Calculations on an In atom (bonded to 5 O; 2.49 Å from the defect) at an O vacancy holding two H (charge +2; as one H on metal and a hydroxyl; the missing O was bonded to 2 In, 1 Ga and 1 Zn; nearest metals Ga at 1.9 Å, In at 2.2 Å, In at 2.6 Å, Zn at 2.6 Å and Zn at 3.5 Å) in reduced-density amorphous InGaZnO₄ (ρ = 4.75 g cm⁻³) with r2SCAN meta-GGA (remark: such values missed their lab check, which had only other elements; a learned potential made the glass) yield a ¹¹⁵In NMR quadrupolar coupling parameter C_Q of 184 MHz and an EFG asymmetry parameter η of 0.84.